Calculated properties

compound; symmetry; system; experiment; functional; remark; result
TaMoCN; P3m1; (11-20) surface, 7.3 Å film; -; r2SCAN+SOC; doubtful: it includes the strain energy of another functional's geometry; E_surf 2.76 J/m2
L12 Pd3Fe; Pm-3m; (111) surface, 4.4 Å film; -; DFT-PBEsol; -; E_surf 1.74 J/m2
HgGeBr6; -; sheet; -; PBE+D3; doubtful: it includes the strain energy of another functional's geometry; enthalpy of formation -0.55 eV atom⁻¹
(100)-oriented lanthanum aluminate surface; #140; 10.8 Å film; -; PET-OMat-S+D3(BJ) (machine-learned potential); -; E_surf 1.65 J/m2
(11-20)-oriented CuPt-ordered In0.5Ga0.5As surface; #160; 6.3 Å film; -; PBEsol+D3; doubtful: it includes the strain energy of another functional's geometry; E_surf 0.76 J/m2
Cs2NaBr3; P-3m1; -; -; DFT-PBE; -; computed Eg (direct) 4.129 eV
(10-11)-oriented Ga3Ge2 surface; #166; 7.9 Å film; -; DFT-PBE; -; electronic density of states near the Fermi level (within about 0.2 eV) 0.413 states/eV per atom
B1 silver bromide; -; neutral Ag monovacancy, 32-atom cell; -; DFT-PBEsol; -; "average outward displacement of the defect's nearest neighbors 0.073 Å; largest displacement magnitude among host-lattice atoms 0.073 Å"
perovskite barium stannate; -; Tl-on-Ba substitution, 1 in 8; -; PET-OMat-S (machine-learned potential); -; substitutional energy 5.92 eV
BiNa3O4; #13; Sn-on-Bi substitution, 1 in 4; -; DFT-r2SCAN; -; "unit-cell parameter a 5.793 Å; length of lattice vector b 6.693 Å; length of lattice vector c 5.631 Å; mean dopant–neighbour distance over the 6 closest atoms 2.093 Å; lattice volume change on a per-atom basis -0.678 %"
(11-20)-oriented ordered Cd0.5Zn0.5S surface; #160; 7.9 Å film; -; DFT-HSE06; -; computed energy gap 3.18 eV
(10-10)-oriented wurtzite zinc sulfide surface; #186; 9.8 Å film; ZnS (phase not stated): ionisation energy 7.5 eV; DFT-PBEsol; -; ionization energy 5.96 eV
2H-tungsten ditelluride; -; two-dimensional crystal, 3 layers; -; LDA (VWN); -; computed Eg (direct) 1.027 eV
(11-20)-oriented lanthanum yttrium oxide surface; #156; 5.7 Å film; -; DFT-PBEsol; -; ionization energy 3.89 eV
(001)-oriented Ag2Cd surface; #71; 13.5 Å film; -; optB88-vdW; -; vacuum work function 4.44 eV
In2GaP3; Imm2; (010) surface, 18.2 Å film; -; DFT-PBEsol; -; electron affinity (EA) 4.05 eV
Al4OsRu; #12; -; -; DFT-PBEsol; without LO-TO splitting; highest-frequency Γ mode without LO–TO splitting 460 cm^-1
Al2As2BP; #119; -; -; DFT-PBE; -; volume per atom 19.4 A^3/atom
ScAl5N6; Cm; neutral N vacancy (site 1 of 6), 36-atom cell, from the pure elements; -; SevenNet-0 (machine-learned potential); -; ΔEf 5.13 eV
(010)-oriented calcium fluoride surface; #62; 5.5 Å film; CaF2 (fluorite, Fm-3m): surface energy 0.45 J/m² (controlled cleavage); PET-MAD-S 1.6+D3(BJ) (machine-learned potential); -; E_surf 0.90 J/m2
AgAlCl4; C2/m; sheet, 4 layers; -; PBE+D3(BJ); -; computed energy gap 2.92 eV
(110)-oriented rock-salt titanium carbide surface; #225; 4.6 Å film; work function 3.7 eV ((110) face); DFT-PBE; -; vacuum work function 4.03 eV
Ge2Sc2Te5; #164; Br-on-Te substitution (next to 6 Ge), 1 in 20; -; rev-vdW-DF2; doubtful; substitutional energy 0.27 eV
N2TaV; #174; -; -; vdW-DF-cx; doubtful: it includes the strain energy of another functional's geometry; enthalpy of formation -1.24 eV atom⁻¹
Co5F5NaO3; #8; neutral O monovacancy (site 3 of 3), 28-atom cell, from the pure elements; -; DFT-PBE; not the ground state; ΔEf 3.14 eV
As2BeGe; #160; Si-on-Ge substitution, 1 in 7; -; PET-MAD-S 1.6 (machine-learned potential); -; substitutional energy -0.25 eV
C4HfTa3; #215; -; -; DFT-PBEsol; -; enthalpy of formation -0.14 eV atom⁻¹
Li4Zn4As3P; P-43m; neutral Zn vacancy, 24-atom cell, from the pure elements; -; DFT-PBEsol; -; ΔEf 1.98 eV
(11-20)-oriented OPYZn surface; #166; 5.8 Å film; -; DFT-PBEsol; -; "mean NN distance 2.259 Å; film thickness t from the outermost nuclear positions 4.298 Å; smallest interatomic separation 2.140 Å"
(001)-oriented ordered CoGe0.5Si0.5 surface; #4; 9.0 Å film; -; CHGNet 0.3.0 (machine-learned potential); -; E_surf 1.13 J/m2
vanadium aluminum carbide MAX phase; #194; Hg-on-Al substitution, 1 in 8; -; PET-OMAD-S (machine-learned potential); -; substitutional energy 0.94 eV
PtSeTe; #156; S-on-Se substitution, 1 in 9; -; rev-vdW-DF2; doubtful: it includes the strain energy of another functional's geometry; substitutional energy -0.04 eV